Calculated properties

* orthorhombic Nb2V2CN3 (space group Imm2, No. 44): LDA+SOC density of states within about 0.2 eV of the Fermi level 0.510 states/eV per atom